Compound	Space group	System	Theory	Result
RuCo2Ni	Cm	at 8 GPa	optPBE-vdW	theoretical band-gap energy 0.00 eV
AlAuO2	Pna2_1	constrained to the AgAlO2 lattice	PBEsol	conduction-band effective mass 0.73 m_e